We ran DFT-r2SCAN on RbSnIO6 (space group P6322) and found that its field gradient Vzz (Rb) is -5.95 ×10²¹ V/m², its field gradient's asymmetry (Rb) is 0.00, its quadrupole coupling size (Rb) is 19.2 MHz, its highest NQR line (Rb) is 9.61 MHz, its field gradient Vzz (Sn) is 6.74 ×10²¹ V/m² and its field gradient's asymmetry (Sn) is 0.00.
We ran DFT-HSE06 on Ba2GaHP4O14 (space group P-1) and found that its theoretical least direct gap is 7.48 eV and its theoretical band gap with spin-orbit coupling is 7.31 eV.
We ran DFT-r2SCAN on Cs₄SrU₃O₁₂ (space group #229) and found that its electrons per atom (filled shells, Cs 5p) is 5.9, its band centre from the valence band top (filled shells, Cs 5p) is -6.42 eV, its electrons per atom (filled shells, U 6d) is 1.7, its band centre from the valence band top (filled shells, U 6d) is -3.03 eV, its electrons per atom (filled shells, U 5f) is 2.5 and its band centre from the valence band top (filled shells, U 5f) is -1.80 eV.
We ran DFT-r2SCAN on Sc₄S₃ (space group #65) and found that its mean Bader basin volume (Sc) is 14.7 Å³ and its mean Bader basin volume (S) is 25.1 Å³.